Benchmark for orthorhombic perovskite CaCrO3

Néel temperature: calculated: r2SCAN+U 80 K | measured: 90 K (orthorhombic perovskite, approximate)
Bulk modulus: calculated: r2SCAN+U 194 GPa; r2SCAN+U+rVV10 199 GPa; r2SCAN meta-GGA 196 GPa; GGA-PBE 181 GPa; GGA-PBEsol 200 GPa | measured: 189 GPa (perovskite, 298 K, high-pressure x-ray diffraction)